Computed values

Within HSE06 ΔSCF on r2SCAN geometries, the metal atom (of those within 4 Å) whose 1s level changes most at interstitial H (charge +1) in melt-quenched amorphous InGaZnO<sub>4</sub> (quench rate 270 K/ps) (remark: not checked against measurements; a learned potential made the glass; some sites include a lasting rearrangement of the glass) is found to have a dispersion (1 s.d.) of gallium 2p core-level shifts among the 14 such sites occupied by gallium of 0.21 eV and a dispersion (1 s.d.) of zinc 2p core-level shifts among the 13 such sites occupied by zinc of 0.30 eV. The nearest metal to an H on metal at an O vacancy holding two H (charge +2) in amorphous In-Ga mixed oxide with a molar In-to-Ga ratio of 1:5 was studied in LAK ΔSCF on r2SCAN geometries (remark: not checked against measurements; a learned potential made the glass; some sites include a lasting rearrangement of the glass), where its dispersion (1 s.d.) of gallium 2p core-level shifts among the 9 such sites occupied by gallium equals 0.24 eV. The metal atom (of those within 4 Å) whose 1s level changes most at interstitial H (charge +1) in amorphous In-Ga-Zn oxide (In:Ga:Zn = 3:1:1) was studied in HSE06 ΔSCF on r2SCAN geometries (remark: not checked against measurements; a learned potential made the glass), where its dispersion (1 s.d.) of gallium 2p core-level shifts among the 4 such sites occupied by gallium equals 0.16 eV.